Q: What does r²SCAN+SOC give for AgCuIn in I4mm (-3% biaxial strain in the (100) plane)?
A: The computed band gap Eg is 0.00 eV.

Q: What does DFT (r2SCAN) give for polar orthorhombic ZrO2 (+1% biaxial strain in (010), no Poisson relaxation)?
A: The average nearest-neighbour interatomic distance is 2.071 angstrom, the shortest bond length from O to its first coordination sphere is 2.040 angstrom and the maximum first-shell O–neighbour separation r_max is 2.321 angstrom.

Q: What does DFT (r2SCAN) give for CsRbHgGeSe4 in I222?
A: The average distance between Cs and its 14 nearest neighbours is 3.818 angstrom.

Q: What does hybrid DFT (HSE06) give for In2AlGaSbAs3 in Cm?
A: The computed smallest valence-to-conduction band gap at the same k-point is 0.805 eV.

Task: estimate the DFT-PBEsol result for TiNi2Al9 in P-1.
Answer: isotropic aggregate VS 3.314 km s⁻¹ and Debye temperature from elastic constants 453.1 K

Task: estimate the DFT (LDA) result for WRh in P4/mmm.
Answer: formation energy per atom -0.19 eV/atom

Task: estimate the DFT-PBEsol result for HfNi2Ge in P63/mmc.
Answer: electron-phonon resistivity at 300 K 27.1 μΩ·cm

Task: estimate the SevenNet-0 (machine-learned potential) result for BaIrGe in P4/nmm.
Answer: formation energy per atom -0.71 eV/atom

Q: What does hybrid DFT (HSE06) give for ScAgS2 in P3m1?
A: The electron effective mass is 0.90 m_e.

Task: estimate the DFT-PBEsol result for ordered Cd0.5Hg0.5Se0.5Te0.5 in Pm (-1.6% [001] uniaxial strain).
Answer: E(ε) − E(0) 0.929 meV atom⁻¹ and tension-positive uniaxial stress -0.617 GPa

Task: estimate the PET-MAD-S 1.6+D3(BJ) (machine-learned potential) result for In4AlAsBi4 in R3m.
Answer: elastic stiffness constant C44 18.70 GPa, VRH Poisson's ratio 0.290, isotropic aggregate VP 3.204 km s⁻¹, isotropic aggregate VS 1.744 km s⁻¹ and Debye temperature from elastic constants 178.1 K

Q: What does SOGGA give for CsRb2LuI6 in R3?
A: The incompressibility is 9 GPa.